Ce5AcN6 (space group #12) by r²SCAN -> states at Fermi level with spin-orbit coupling 0.90 per eV per atom
AgPbMn2Cl8 (space group #2) by r²SCAN+U+rVV10 -> states at Fermi level with spin-orbit coupling 0.32 per eV per atom